{"compound": "a-InGaZnO₄ (cooling rate 270 K/ps)", "system": "O atom (bonded to 1 In and 2 Ga; 3.19 Å from the defect) at an O vacancy (charge 0; the missing O was bonded to 1 In, 1 Ga and 2 Zn; nearest metals In at 1.6 Å, Zn at 1.8 Å, Ga at 2.3 Å, Zn at 2.8 Å and Ga at 3.4 Å)", "method": "LAK on r²SCAN geometries", "remark": "such values missed their lab check; a learned potential made the glass", "electric quadrupole coupling constant C_Q of the O-17 nucleus [MHz]": 4.35}